Within HISS, oxygen interstitial near the heterointerface of an amorphous HfO2 film on amorphous InGa3Zn2O8 (6.3 Å into the amorphous InGa3Zn2O8 from interface 1, bonded to 1 Ga + 1 O at charge +1, bonded to 1 Ga + 1 In + 2 Zn at charge -2) (remark: one site in one model; not converged with the cell's size; the same calculation in HSE06 missed its lab check) is found to have a Fermi level above the amorphous InGa3Zn2O8 VBM at which charge states 0 and -2 have equal formation energy of 2.76 eV.
Within hybrid DFT (HSE06), oxygen interstitial near the heterointerface of an amorphous Al2O3 film on amorphous InGa3Zn2O8 (on the amorphous InGa3Zn2O8 side of interface 1 at 4.4 Å, 1 In + 2 O neighbours in the +2 state and 1 Ga + 1 In + 1 Zn in the -2 state) (remark: one site in one model; a metastable level; the defect moves or rebonds away from this site; its depth differs with its charge; this method missed its lab check) is found to have a Fermi level above the amorphous InGa3Zn2O8 VBM at which charge states -1 and -2 have equal formation energy of 1.24 eV, a depth of the (-1/-2) defect level below the conduction band edge of amorphous InGa3Zn2O8 of 1.62 eV, a Fermi level above the amorphous Al2O3 VBM at which charge states -1 and -2 have equal formation energy of 1.01 eV and a depth of the (-1/-2) defect level below the conduction band edge of amorphous Al2O3 of 4.43 eV.